Simulation summary

monolayer InSe on Pt(111) by r2SCAN+rVV10 with HSE06 band edges (remark: this method failed a lab check: a barrier's change between two contacts, against spectra) => n-type SBH 0.645 eV, p-type SBH 1.77 eV